Simulation summary

r2SCAN meta-GGA predicts that B3LiNa2O6 in C2/c has an optical dielectric constant of 2.43, a min. optical phonon freq. of 82 cm-1, a maximum phonon frequency ω_max at Γ (with NAC) of 1589 cm-1 and a Pekar factor 1/ε_∞ − 1/ε_0 of 0.268.

r2SCAN meta-GGA predicts that B2CsO6V in Cc has an optical dielectric constant of 3.24, a lowest optical phonon frequency ω_opt(Γ) of 36 cm-1 and a maximum phonon frequency ω_max at Γ (with NAC) of 1478 cm-1.

r2SCAN meta-GGA predicts that As2GeK2 in Ibam has an optical dielectric constant of 6.13.

r2SCAN meta-GGA gives defect chalcopyrite Al2CdTe4 in I-4 an optical dielectric constant of 7.16.

r2SCAN meta-GGA predicts that Ti(SeO3)(SeO4) in P3 has an optical dielectric constant of 3.86.

r2SCAN meta-GGA predicts that Cl7Li3Sn2 in P1 has an optical dielectric constant of 3.94.

r2SCAN meta-GGA predicts that KScH2O in P4/mmm has an optical dielectric constant of 3.87, a min. optical phonon freq. of 146 cm-1, a maximum phonon frequency ω_max at Γ (with NAC) of 1427 cm-1, a largest principal refractive index of 2.10 and a maximum principal value of the scandium Born effective charge tensor of 5.66 e.

r2SCAN meta-GGA gives LiSbTe2 in R-3m an optical dielectric constant of 17.24.

r2SCAN meta-GGA gives monoclinic NaS2Sb an optical dielectric constant of 6.87, a lowest optical phonon frequency ω_opt(Γ) of 57 cm-1, a maximum phonon frequency ω_max at Γ (with NAC) of 341 cm-1 and a mean polar phonon frequency of 100 cm-1.

r2SCAN meta-GGA predicts that Cs2LiYF6 in Fm-3m has an optical dielectric constant of 2.33, a min. optical phonon freq. of 82 cm-1 and a maximum phonon frequency ω_max at Γ (with NAC) of 447 cm-1.

r2SCAN meta-GGA predicts that AlI4Na in Pmn21 has an optical dielectric constant of 3.36.

r2SCAN meta-GGA predicts that KNaS in Pnma has an optical dielectric constant of 3.32, a min. optical phonon freq. of 84 cm-1, a maximum phonon frequency ω_max at Γ (with NAC) of 277 cm-1 and a Na vibrational wavenumber (in phase with its own images) of 175 cm-1.

r2SCAN meta-GGA gives BaO3Te in R3m an optical dielectric constant of 4.76, a lowest optical phonon frequency ω_opt(Γ) of 22 cm-1, a maximum phonon frequency ω_max at Γ (with NAC) of 695 cm-1 and a mean polar phonon frequency of 22 cm-1.

DFT (PBEsol) gives O6PdSr2Ti in C2/m an optical dielectric constant of 8.73, a lowest optical phonon frequency ω_opt(Γ) of 51 cm-1, a maximum phonon frequency ω_max at Γ (with NAC) of 770 cm-1, a maximum principal value of the titanium Born effective charge tensor of 8.78 e and a largest principal refractive index of 2.98.

In the lab, AlN (P63mc) shows an electronic permittivity of 4.6. HSE06 hybrid DFT predicts that 2H-AlN has an optical dielectric constant of 4.14, a lowest optical phonon frequency ω_opt(Γ) of 248 cm-1 and a maximum phonon frequency ω_max at Γ (with NAC) of 930 cm-1.

r2SCAN meta-GGA gives RbSb2Te4Tl in R-3m an optical dielectric constant of 16.95.

r2SCAN meta-GGA gives GeO6Si2 in P42/mnm an optical dielectric constant of 3.49, a lowest optical phonon frequency ω_opt(Γ) of 197 cm-1, a maximum phonon frequency ω_max at Γ (with NAC) of 975 cm-1 and a mean polar phonon frequency of 437 cm-1.

r2SCAN meta-GGA predicts that defect chalcopyrite CdGa2Te4 in I-4 has an optical dielectric constant of 8.70.

HSE06 hybrid DFT gives Bi2O6W in Fmm2 an optical dielectric constant of 5.06, a lowest optical phonon frequency ω_opt(Γ) of 40 cm-1 and a maximum phonon frequency ω_max at Γ (with NAC) of 882 cm-1.

r2SCAN meta-GGA gives KSn2SbTe4 in C2/m an optical dielectric constant of 21.26.

r2SCAN meta-GGA predicts that Li4Na5S12Ta3 in Pmn21 has an optical dielectric constant of 3.66, a lowest optical phonon frequency ω_opt(Γ) of 17 cm-1, a maximum phonon frequency ω_max at Γ (with NAC) of 455 cm-1 and a mean polar phonon frequency of 179 cm-1.

r2SCAN meta-GGA predicts that Ba3Ti3O6(BO3)2 in P31m has an optical dielectric constant of 4.32, a lowest optical phonon frequency ω_opt(Γ) of 73 cm-1 and a maximum phonon frequency ω_max at Γ (with NAC) of 1379 cm-1.

r2SCAN meta-GGA predicts that ordered MoSe1.5S0.5 in P3m1 has an optical dielectric constant of 12.70.

r2SCAN meta-GGA predicts that RuP4 in C2/c has an optical dielectric constant of 15.64, a min. optical phonon freq. of 142 cm-1, a maximum phonon frequency ω_max at Γ (with NAC) of 573 cm-1, a largest principal refractive index of 4.17 and a mean Born effective charge Z* of ruthenium of -4.31 e.